| Compound | Symmetry | Theory | Result |
|---|---|---|---|
| orthorhombic Ca-In-Sn compound CaIn₄Sn | Cmcm, #63 | r2SCAN | partial DOS of Ca 3d states at EF per eV and Ca atom 0.34; partial DOS of In 5s states at EF per eV and In atom 0.090; partial DOS of In 5p states at EF per eV and In atom 0.36; partial DOS of Sn 5s states at EF per eV and Sn atom 0.075; partial DOS of Sn 5p states at EF per eV and Sn atom 0.43 |
| LiYAsH | P4/nmm | r2SCAN | size of the H NMR quadrupolar coupling CQ 0.0037 MHz; highest H NQR frequency 0.0028 MHz |
| WMnP2 | P63/mmc | r2SCAN | bare conduction-electron plasma energy Ep 2.94 eV; lowest bare plasma energy over all polarisations 2.77 eV; lowest bulk plasmon energy 22.56 eV; solar absorptance of an opaque sample 49 %; visible light transmittance of a 10 nm film 23 %; spectral width of the hyperbolic regime 0.00 eV |
| monoclinic Ac(NO₃)₂Br | C2/c, #15 | HSE06 | theoretical smallest direct band-gap energy Eg,dir 4.40 eV; theoretical energy gap including spin-orbit interaction 4.24 eV; theoretical lowest direct bandgap including spin-orbit interaction 4.31 eV |
| orthorhombic iron boride (Fe₅B₆) | Cmmm, #65 | r2SCAN | heat of formation -0.19 eV atom⁻¹ |
| tetragonal lanthanum niobium oxide (La₂NbO₅) | I4/m, #87 | r2SCAN | hole effective mass along [001] 0.17 mₑ |
| Y2NiPt4Al3 | P-4m2 | r2SCAN | ε1 at 633 nm -7.3; imaginary dielectric function ε2(633 nm) 17 |
| cubic Zr-Ni-Ir-In compound ZrNiIrIn | F4̄3m, #216 | r2SCAN | net spin moment 0.00 μB/atom |
| monoclinic scandium rhodium phosphide (ScRh₃P₂) | C2/m, #12 | r2SCAN | heat of formation -1.07 eV atom⁻¹ |
| monoclinic nickel titanium nitride (NiTi₆N₃) | P2₁/m, #11 | r2SCAN | average volume per atom 12.0 Å3/atom |
| rhombohedral K₈OBr₃Cl₃ | R3̄m, #166 | r2SCAN+rVV10 | NN K–O separation 2.61 angstrom; NN K–Cl separation 3.11 angstrom; NN K–Br separation 3.22 angstrom |
| monoclinic Ti-Pd-Au compound TiPd₂Au₃ | P2₁/m, #11 | r2SCAN | Fermi-level DOS including spin-orbit effects 0.46 per eV per atom |
| triclinic potassium copper hafnium bromide (KCu₂HfBr₈) | P1̄, #2 | r2SCAN+rVV10 | VB1–VB2 splitting in the spin channel of the VBM 0.12 eV |
| Sr6PdZn5 | Cmmm | r2SCAN | stiffness coefficient c11 55.3 GPa; stiffness coefficient c12 16.6 GPa; stiffness coefficient c13 21.2 GPa; stiffness coefficient c22 55.3 GPa; stiffness coefficient c23 21.5 GPa; stiffness coefficient c33 46.9 GPa |
| monoclinic strontium gallium iridium oxide (Sr₂GaIrO₆) | C2/m, #12 | r2SCAN | d ln μ/d ln V of the magnetic moment μ 0.24; bulk modulus B 181 GPa |
| monoclinic lutetium osmium oxide (Lu₅Os₂O₁₂) | C2/m, #12 | r2SCAN | average volume per atom 12.5 Å3/atom |